WC-type ZrSe; r²SCAN; formation energy: -1.56 eV per atom
LiInSi₂O₆ pyroxene; r²SCAN; lattice thermal conductivity along a at 300 K by the Boltzmann equation in r2SCAN: 6.03 W/(m K); lattice thermal conductivity along b at 300 K by the Boltzmann equation in r2SCAN: 6.53 W/(m K); lattice thermal conductivity along c at 300 K by the Boltzmann equation in r2SCAN: 11.06 W/(m K); free path beyond which half of the heat is carried at 300 K by the Boltzmann equation in r2SCAN: 42.1 nm; mean lattice thermal conductivity with one isotope of each element at 300 K by the Boltzmann equation in r2SCAN: 7.77 W/(m K); share of the heat-carrying phonons' scattering that is by four-phonon collisions at 300 K by the Boltzmann equation in r2SCAN: 9.2 %
CuMg2GaTe4 in I-42m; r2SCAN+rVV10; shear modulus: 18 GPa; Young's modulus: 47 GPa
Ti₅Ru in C2/m, (011) face; r²SCAN; surface energy: 2.19 J/m²